Computed values

Formula, System, Method, Remark, Result
Si dangling bond (backed by three Si) near the interface of HfO2/SiO2 on Si(001) (model 2), "0.8 Å beneath the top (001) surface of Si in contact with SiO₂, interface 1", r2SCAN, one site in one model; one charge is only metastable; the same calculation in HSE06 failed its lab check, transition level above valence band of Si (+1/0) -0.07 eV
a Si vacancy with added H near the interface of SiO2 on Si(001) (model 3), 3.4 Å into the Si from interface 1, HSE06, one site in one model; this method missed its lab check, transition level above valence band of Si (+1/0) 0.44 eV
B_Si at a Si dangling-bond site backed by three Si atoms near the Si(001)/HfO₂ interface, "0.6 Å beneath the top (001) surface of Si in contact with HfO₂, interface 1", HSE06, one site in one model; this method missed its lab check, transition level above valence band of Si (0/-1) 0.85 eV
a Si vacancy near the interface of Si3N4 on Si(001), "5.5 Å into the Si from interface 2, at a site bonded to 4 Si", TASK, one site in one model; the same calculation in HSE06 missed its lab check, transition level above valence band of Si (0/-1) 0.94 eV